DFT results

ordered In0.8Ga0.2N (space group R-3m) by r2SCAN+D3(BJ) (remark: doubtful) => hole mass (harmonic mean over directions) 0.612 m_e
BeAg2SnS4 (space group I-4) by AK13 => hole mass (harmonic mean over directions) 1.216 m_e
Ga4TeS3H4 (space group P1) by rVV10 => hole mass (harmonic mean over directions) 0.331 m_e, shear modulus (Hill average) 10.39 GPa, Young's modulus (Hill average) 25.90 GPa, highest zone-centre vibration of the computed cell 4271 cm⁻¹, Poisson's ratio (Hill average) 0.246
Pb2Cd2S3Te (space group R3m) by AM05 => hole mass (harmonic mean over directions) 0.902 m_e
Rb3I2ClF6 (space group C2/m) by GGA-PBEsol (remark: doubtful) => hole mass (harmonic mean over directions) 5.922 m_e
BAlPSb (space group R3m) by r²SCAN => hole mass (harmonic mean over directions) 0.240 m_e
Mg3CdAs8 (space group C222) by r²SCAN => hole mass (harmonic mean over directions) 0.296 m_e, shear modulus (Hill average) 20.62 GPa, Young's modulus (Hill average) 53.43 GPa, highest zone-centre vibration of the computed cell 295.8 cm⁻¹, energy of mixing from CdAs2 and MgAs2 in the I4122 structure 0.986 meV/atom, Poisson's ratio (Hill average) 0.295
BaSrW2O8 (space group I-4) by TM => hole mass (harmonic mean over directions) 2.619 m_e, energy of mixing from BaWO4 and SrWO4 in the I41/a structure 8.932 meV/atom
ScTl2InCl6 (space group R3) by LDA => hole mass (harmonic mean over directions) 0.892 m_e
Sc4SeS5 (space group Pm) by r²SCAN => hole mass (harmonic mean over directions) 0.515 m_e, highest zone-centre vibration of the computed cell 376.5 cm⁻¹, energy of mixing from Sc2Se3 and Sc2S3 in the P21/m structure 0.174 meV/atom
CaMg2Se3 (space group Immm) by GGA-PBEsol => hole mass (harmonic mean over directions) 0.378 m_e, shear modulus (Hill average) 37.66 GPa, Young's modulus (Hill average) 93.32 GPa, Poisson's ratio (Hill average) 0.239, longitudinal speed of sound in a polycrystal 5.176 km/s
AgAuCdSiS4 (space group I-4) by r²SCAN => hole mass (harmonic mean over directions) 0.860 m_e, highest zone-centre vibration of the computed cell 494.0 cm⁻¹
Cu2CdGeS3Se (space group Cm) by GGA-PBEsol (remark: doubtful: the gap is so narrow that the bands may be inverted) => hole mass (harmonic mean over directions) 1.072 m_e
Sr2LuBiO6 (space group Fm-3m) by GGA-PBEsol (remark: doubtful) => hole mass (harmonic mean over directions) 0.874 m_e
GeSn2S5Se (space group P3m1) by r2SCAN+D3(BJ) (remark: doubtful: two programs disagree under rVV10) => hole mass (harmonic mean over directions) 0.672 m_e
YAgSe2 (space group P3m1) by LDA => hole mass (harmonic mean over directions) 0.370 m_e
BeCu2Br2Cl2 (space group Fmm2) by PBEsol+D3(BJ) => hole mass (harmonic mean over directions) 1.511 m_e
YAuOS (space group Cmme) by TASK (remark: doubtful) => hole mass (harmonic mean over directions) 0.348 m_e
AgCd2AlSe4 (space group I-42m) by r²SCAN (remark: doubtful) => hole mass (harmonic mean over directions) 0.457 m_e
CsRb3TeHI (space group Imm2) by GGA-PBEsol (remark: doubtful) => hole mass (harmonic mean over directions) 1.424 m_e
Li2SrSnTe2Se2 (space group Fmm2) by r²SCAN => hole mass (harmonic mean over directions) 0.620 m_e, highest zone-centre vibration of the computed cell 335.8 cm⁻¹, energy of mixing from Li2SrSnSe4 and Li2SrSnTe4 in the I-42m structure 16.73 meV/atom
FrBrCl (space group C2/m) by GGA-PBEsol (remark: doubtful) => hole mass (harmonic mean over directions) 1.312 m_e
Rb4K2OTe2 (space group I4/mmm) by GGA-PBEsol => hole mass (harmonic mean over directions) 0.597 m_e, shear modulus (Hill average) 8.79 GPa, Young's modulus (Hill average) 21.61 GPa, highest zone-centre vibration of the computed cell 315.1 cm⁻¹, energy of mixing from Rb6OTe2 and K6OTe2 in the Fm-3m structure 2.718 meV/atom, Poisson's ratio (Hill average) 0.229
KBeP (space group P63/mmc) by GGA-PBEsol => hole mass (harmonic mean over directions) 0.408 m_e, shear modulus (Hill average) 36.73 GPa, Young's modulus (Hill average) 87.87 GPa, elastic constant C11 138.6 GPa, elastic constant C12 31.12 GPa
Cs4GaBr5 (space group I4) by TASK (remark: doubtful) => hole mass (harmonic mean over directions) 4.399 m_e
Ag2HgGeS2Te2 (space group C2) by r²SCAN => hole mass (harmonic mean over directions) 0.642 m_e
CuCNSe (space group P6_3mc) by r²SCAN => hole mass (harmonic mean over directions) 0.581 m_e
CsRbLi4Br6 (space group C2/m) by GGA-PBEsol => hole mass (harmonic mean over directions) 0.900 m_e, shear modulus (Hill average) 9.86 GPa, Young's modulus (Hill average) 25.43 GPa, Poisson's ratio (Hill average) 0.289, longitudinal speed of sound in a polycrystal 3.017 km/s
SrCaHgF6 (space group Imm2) by LDA (remark: doubtful) => hole mass (harmonic mean over directions) 3.362 m_e
ordered Cs0.75Rb0.25Au (space group Pm-3m) by r²SCAN => hole mass (harmonic mean over directions) 0.563 m_e
Cs2Rb2OAt2 (space group I4/mmm) by GGA-PBEsol (remark: doubtful) => hole mass (harmonic mean over directions) 1.435 m_e
Mg2Zn2HfSnO8 (space group C2/m) by r2SCAN+rVV10 => hole mass (harmonic mean over directions) 1.138 m_e